Task: estimate the DFT-r2SCAN result for a dilute Cu impurity in orthorhombic NiCoW4B4 (space group Pmmm, no. 47).
Answer: copper heat of solution 0.49 eV, solution enthalpy ΔH_sol of Cu at the solid solubility limit 0.49 eV, Cu-induced volume change per dopant atom 1.4 Å³ and change in heat of solution ΔH_sol on going from the elemental reference to saturation 0.00 eV